Crystal, Symmetry, Method, Remark, ΔEf [eV/atom], measured
Zn3CdSe4, P-43m, optB88-vdW, doubtful: it includes the strain energy of another functional's geometry, -0.7, -
Zr3SnGeC3, "R3m, rhombohedral", GGA-PBE, -, 0.1, -
CoPtSi2, "Pmn21, orthorhombic", GGA-PBE, doubtful: it includes the strain energy of another functional's geometry, -0.6, -
Ga2AlInAs2Bi2, Pm, PET-MAD-S 1.6 (machine-learned potential), -, -0.2, -
CrFe2, "Fmmm, orthorhombic", GGA-PBEsol, not the ground state, 0.0, -
orthorhombic germanium monosulfide, -, TPSS, doubtful: it includes the strain energy of another functional's geometry, -0.3, formation enthalpy = -69 kJ/mol (orthorhombic)
hexagonal Na3Sb, P63/mmc, PET-OMat-S (machine-learned potential), -, -0.4, formation enthalpy = -197.6 kJ/mol
Pt3Hg, Pm-3m, LDA, doubtful: it includes the strain energy of another functional's geometry, 0.0, -